Simulation summary

Within LDA on r2SCAN+rVV10 geometries, an unsupported 6-cation-layer ZrO₂ (101) slab cleaved from the tetragonal P42/nmc phase (indexed on a 3.6 × 3.6 × 5.2 Å cell, with 2 H2O taken up on each face, doped with 2 Al for Zr and 1 O vacancy per 45 Å² cell, dopants in the outermost cation layer) (remark: not checked against measurements; includes a lasting rearrangement of the host; sensitive to the arrangement of H) is found to have an E_vac offset change vs. undoped film (dopant-side face − far face) of 0.27 eV. a free-standing (001) film of 6 cation layers cut from polar orthorhombic (Pca21) HfO2 (polar axis c, 1×2 cell, with 2 × (OH⁻ added on the positive face and H⁺ added on the negative face), doped with 2 N for O and 1 O vacancy per 52 Å² cell, dopants in the outermost cation layer at the polarization's negative face) was studied in PBEsol on r2SCAN+rVV10 geometries (remark: not checked against measurements; sensitive to the arrangement of H), where its vacuum-level offset of the doped film minus that of the undoped film (positively polarized surface relative to negatively polarized surface) equals -1.14 eV. an unsupported (1̄11) nanosheet comprising 6 cationic layers of m-HfO₂ (P21/c) (with 2 H2O taken up on each face, doped with 1 Al for Hf and 1 interstitial H per 44 Å² cell, dopants in the second cation layer) was studied in PBEsol on r2SCAN+rVV10 geometries (remark: not checked against measurements; sensitive to the arrangement of H), where its E_vac offset change vs. undoped film (dopant-side face − far face) equals -0.13 eV.